Computed values

Task: estimate the r²SCAN-D4/SMD//B3LYP-D4 result for the aqueous cleavage of the Si-Ge bond of SiH(GeH3)(OH)-GeH3 (a cluster model of SiGe) by F⁻ (3 further explicit waters, etchant at 1 mol/L, associative path) (remark: this method missed its lab check; the change with temperature is unreliable; ωB97M-V's barriers for Ge and SiGe are far above those from measured etch rates).
Answer: log10 of the pseudo-first-order Eyring rate constant per bond in s⁻¹ at 80 °C and 1 mol/L etchant 5.9

Task: estimate the r²SCAN-D4/SMD//B3LYP-D4 result for the aqueous cleavage of the Ge-Ge bond of Ge(OH)2-Ge on an edge of a ten-atom cage cut from germanium and capped with H, as on a (100) face (a cluster model of germanium) by HF (3 additional explicit water molecules, 1 M etchant, associative mechanism) (remark: this method missed its lab check; the change with temperature is unreliable; ωB97M-V's barriers for Ge and SiGe are far above those from measured etch rates).
Answer: log10 of the pseudo-first-order Eyring rate constant per bond in s⁻¹ at 80 °C and 1 mol/L etchant -5.3

Q: What does PBE0-D3(BJ)/SMD//B3LYP-D4 give for the breaking of the Ti-O bond in a cluster model of TiO₂, TiF₃-OTi(OH)₃, on reaction with OH⁻ in the aqueous phase (with 3 extra water molecules treated explicitly, 1 mol L⁻¹ etchant, via hydrolysis) (remark: this method missed its lab check; the change with temperature is unreliable; the metal has fewer neighbors than in many solids, so may react far more easily than its film; the metal may hold too few waters; ωB97M-V's barriers on metals are below measured ones; forms with a further bridge, which can be much lower, were left out)?
A: The log10 of the pseudo-first-order Eyring rate constant per bond in s⁻¹ at 80 °C and 1 mol/L etchant is 6.8.

Task: estimate the PBE0-D3(BJ)/SMD//B3LYP-D4 result for the breaking of the Ge-Sn bond in a cluster model of GeSn, GeH₃-SnH₃, on reaction with OH⁻ in the aqueous phase (with 3 extra water molecules treated explicitly, 1 mol L⁻¹ etchant, direct pathway involving no adduct) (remark: this method missed its lab check; the change with temperature is unreliable).
Answer: log10 of the pseudo-first-order Eyring rate constant per bond in s⁻¹ at 80 °C and 1 mol/L etchant -3.7

Q: What does PBE0-D3(BJ)/SMD//B3LYP-D4 give for the Si wet-etch reaction in which two HF molecules cleave the Si-Si bond of the model cluster Si(OH)₃-SiH₃ in water (microsolvated by 3 additional H2O, c(preassociated etchant) = 1 mol/L, associative path) (remark: this method missed its lab check; the change with temperature is unreliable)?
A: The log10 of the per-bond transition state theory rate in s⁻¹ at 80 °C with 1 M preformed etchant complex is -0.6.

Q: What does PBE0-D3(BJ)/SMD//B3LYP-D4 give for water-induced Ga–As bond scission in aqueous Ga(OH)₂(H₂O)-AsH₂ (a molecular model of GaAs) (hydrolysis pathway, in pure water, 3 extra water molecules treated explicitly) (remark: this method missed its lab check; the change with temperature is unreliable; rough, as its top isn't a saddle; the metal has fewer neighbors than in many solids, so may react far more easily than its film; the metal may hold too few waters; ωB97M-V's barriers on metals are below measured ones)?
A: The log10 of the pseudo-first-order Eyring rate constant per bond in s⁻¹ at 80 °C in pure water is -2.0 and the log10 of the pseudo-first-order Eyring rate constant per bond in s⁻¹ at 160 °C in pure water is -0.6.

Task: estimate the PBE0-D3(BJ)/SMD//B3LYP-D4 result for the aqueous cleavage of the Si-O bond of Si(CH3)2-O in the ring Si(CH3)2O(SiH2O)2 (a cluster model of a low-k organosilicate) by water (extra explicit H2O: 3, medium: pure water, mechanism: direct with no adduct) (remark: this method missed its lab check; the change with temperature is unreliable).
Answer: log10 of the pseudo-first-order Eyring rate constant per bond in s⁻¹ at 80 °C in pure water -7.8 and log10 of the pseudo-first-order Eyring rate constant per bond in s⁻¹ at 160 °C in pure water -5.5

Task: estimate the PBE0-D3(BJ)/SMD//B3LYP-D4 result for the aqueous cleavage of the Ge-H bond of Ge(OH)3-H by water (3 further explicit waters, in pure water, associative path) (remark: this method missed its lab check; the change with temperature is unreliable; ωB97M-V's barriers for Ge and SiGe are far above those from measured etch rates).
Answer: log10 of the pseudo-first-order Eyring rate constant per bond in s⁻¹ at 80 °C in pure water -8.3 and log10 of the pseudo-first-order Eyring rate constant per bond in s⁻¹ at 160 °C in pure water -5.9

Task: estimate the PBE0-D3(BJ)/SMD//B3LYP-D4 result for SiH₂(SiH₃)-H + HF (Si-H cleavage in water, Si cluster model) (with 3 extra water molecules treated explicitly, 1 mol L⁻¹ etchant, direct pathway involving no adduct) (remark: this method missed its lab check; the change with temperature is unreliable).
Answer: log10 of the pseudo-first-order Eyring rate constant per bond in s⁻¹ at 80 °C and 1 mol/L etchant -1.1

Q: What does DLPNO-CCSD(T)/CBS//B3LYP-D4 plus ωB97M-V/SMD solvation give for the attack of HF(aq) that breaks the Si–N bond of SiH(OH)₂-NHSiH₃ (a cluster representing silicon nitride) (3 additional explicit water molecules, 1 M etchant, associative mechanism) (remark: this method missed its lab check; the change with temperature is unreliable; ωB97M-V's Si-N barriers are far below those from measured etch rates)?
A: The log10 of the pseudo-first-order Eyring rate constant per bond in s⁻¹ at 80 °C and 1 mol/L etchant is 3.1.

Task: estimate the r²SCAN-D4/SMD//B3LYP-D4 result for the aqueous cleavage of the Al-O bond of AlF2(H2O)-OAl(OH)2(H2O) (a cluster model of Al2O3) by HCl (3 further explicit waters, etchant at 1 mol/L, its parts already together, a path on which the metal first binds the new group) (remark: this method missed its lab check; the change with temperature is unreliable; the metal has fewer neighbors than in many solids, so may react far more easily than its film; the metal may hold too few waters; ωB97M-V's barriers on metals are below measured ones; forms with a further bridge, which can be much lower, were left out).
Answer: log10 of the per-bond transition state theory rate in s⁻¹ at 80 °C with 1 M preformed etchant complex 5.6

Q: What does LC-ωPBE-D3(BJ)/SMD//B3LYP-D4 give for HF-assisted hydrolysis of the Si–O bond in Si(CH₃)(OH)₂-OSiH₃ (a low-k organosilicate cluster model) in aqueous solution (with 3 extra water molecules treated explicitly, 1 mol L⁻¹ etchant, direct pathway involving no adduct) (remark: this method missed its lab check; the change with temperature is unreliable)?
A: The log10 of the pseudo-first-order Eyring rate constant per bond in s⁻¹ at 80 °C and 1 mol/L etchant is -2.9.